First-principles data

r2SCAN run on rhombohedral NiAuSn₆ in No. 148 finished: reflectance (λ = 450 nm) = 78 %, reflectance (λ = 550 nm) = 78 %, reflectance (λ = 633 nm) = 82 %, reflectance (λ = 650 nm) = 82 %
r2SCAN run on LaMg2MnN4 in Pmn21 finished: effective DOS Nv (T = 300 K) = 3.3e+20 cm⁻³, separation of the two highest valence bands in the VBM spin channel = 0.00 eV, energy offset to the valence-band maximum of the other spin channel = 0.99 eV